* Nb2BaXe5F22 (space group Fmmm): HSE06 hybrid DFT computed VBM–CBM gap 4.7 eV
* Al3In2IrSc3 (space group P-62m): r2SCAN meta-GGA scandium 3d density of states at the Fermi energy per eV per scandium atom 0.42, iridium 5d density of states at the Fermi energy per eV per iridium atom 0.16, indium 5s density of states at the Fermi energy per eV per indium atom 0.008, indium 5p density of states at the Fermi energy per eV per indium atom 0.23, aluminum 3p density of states at the Fermi energy per eV per aluminum atom 0.18
* RuSbO4 (space group I41md): r2SCAN shifted to the HSE06 gap computed E_onset − E_g 0.56 eV, E_onset (direct absorption, α = 10/μm) 2.48 eV, linear absorption coefficient (direct transitions, 589 nm) 6.8 per μm, ideal solar cell efficiency for a 0.5 μm thick absorber with direct absorption only 15.7 %
* MgY3N (space group R-3c): r2SCAN meta-GGA plasma energy 1.06 eV, root-mean-square Fermi velocity 1.55 ×10⁵ m/s, product of resistivity and mean free path 76.1 ×10⁻¹⁶ Ω m², ħω_p,min 0.99 eV, maximum plasma frequency 1.09 eV, resistivity–mean free path product along the best axis 72.3 ×10⁻¹⁶ Ω m²
* In4PdNiBa2 (space group Amm2): r2SCAN meta-GGA volume per atom 27 Å³/atom
* Sr3PoO6 (space group P21/c): r2SCAN meta-GGA hole effective mass at 10° from the c* axis 3.6 m_0, hole effective mass along the b axis 4.2 m_0, effective hole mass along a direction 10° from the a axis 7.2 m_0
* C14H12F2N2O3 (space group P-1): r2SCAN + SOC spin-splitting energy ΔE (VB) 0.00 meV, linear-in-k valence-band spin-splitting parameter 0.00 eV Å, CB spin splitting 0.00 meV, spin-splitting strength α in the conduction band 0.00 eV Å
* Ag4IrSc5 (space group P4/mmm): r2SCAN meta-GGA L* value 67, CIELAB a* (+ red, − green) 10, CIELAB b* 3, colour coordinate C* (CIELAB) 10
* PtPd6Mg5 (space group Immm): r2SCAN meta-GGA computed fundamental gap including spin–orbit effects 0.00 eV
* GaRhMnTi (space group I-4m2): r2SCAN meta-GGA average volume of titanium atoms by Bader partitioning 10.0 Å³, average volume of manganese atoms by Bader partitioning 12.8 Å³, average volume of rhodium atoms by Bader partitioning 19.9 Å³, average volume of gallium atoms by Bader partitioning 14.4 Å³
* Ir2YGe4 (space group Pnma): r2SCAN meta-GGA DOS at the Fermi level 0.27 per eV per atom
* HfOS (space group P4/nmm): r2SCAN meta-GGA zz component of the Hf electric-field-gradient tensor in its principal axis system -1.07 ×10²¹ V/m², EFG asymmetry parameter η at the Hf site 0.00, Hf NQCC (absolute value) 87.3 MHz, highest ν_NQR(Hf) 18.7 MHz, zz component of the O electric-field-gradient tensor in its principal axis system 2.11 ×10²¹ V/m², EFG asymmetry parameter η at the O site 0.00
* Gd3WB7 (space group Cmcm): r2SCAN meta-GGA modulus of the Gd atomic spin moment with SO coupling 7.00 μB
* Au2CaF8 (space group I422): r2SCAN meta-GGA compression modulus 40 GPa
* Pt2RhSc5 (space group Pbam): r2SCAN meta-GGA volume-normalized absorption cross section of a small nanosphere in water (400–700 nm) 17 μm²/μm³, volume-normalized absorption cross section of a small nanosphere in water (700–1350 nm) 5.6 μm²/μm³
* Pt7Sb (space group Fm-3m): r2SCAN meta-GGA DOS at the Fermi level 1.17 per eV per atom